According to r2SCAN+rVV10, rhombohedral ordered Na0.75Li0.25Cl0.75I0.25 (R3m) (+2% biaxial strain in the (0001) plane, other dimensions held) has a theoretical bandgap energy of 3.5 eV.
According to PBEsol0, triclinic AlScGa4In2Se12 (P1) (-1.5% biaxial strain in the (010) plane) has a theoretical bandgap energy of 2.0 eV.
According to DFT-LDA, tetragonal PbCaTe2 (P4/mmm) (+2.4% biaxial strain in the (001) plane) has a theoretical bandgap energy of 0.7 eV.
At the DFT (PBEsol) level, monoclinic CrFeSi2 (P21) (+3% uniaxial strain along [100]) shows a theoretical bandgap energy of 0.0 eV.
As measured, ZnO (P63mc) has a band gap of 3.4 eV (298 K). According to DFT (PBE), tetragonal zinc(II) oxide (P42/mnm) has a theoretical bandgap energy of 0.8 eV.
According to DFT (PBEsol), trigonal Al3PAs2 (P3m1) (+1.5% biaxial strain in the (11-20) plane, other dimensions held) has a theoretical bandgap energy of 1.2 eV.
At the DFT (PBE) level, ReMoO6 (P4/mmm) shows a theoretical bandgap energy of 0.0 eV.
At the DFT (PBEsol) level, rhombohedral CdPbSSe (R3m) (on the lattice of PbHgSSe) shows a theoretical bandgap energy of 0.5 eV.